{"formula": "bare rutile TiO2 (110) slab", "case": "recoil ejection of Ti from the surface, outward normal impulse on the titanium atom, bound to the surface via 5 oxygen neighbors and recessed 1.44 Å from the highest atom, recoil energy 27.24 eV, one trajectory in a 1.15 nm² cell at 0 K", "xc": "r2SCAN molecular dynamics", "net upward shift of the titanium atom 5.21 fs into the trajectory [Å]": 0.54, "net upward shift of the titanium atom 10.64 fs into the trajectory [Å]": 1.08, "net upward shift of the titanium atom 15.49 fs into the trajectory [Å]": 1.52, "net upward shift of the titanium atom 22.06 fs into the trajectory [Å]": 2.06, "net upward shift of the titanium atom 28.35 fs into the trajectory [Å]": 2.50, "net upward shift of the titanium atom 36.95 fs into the trajectory [Å]": 3.03}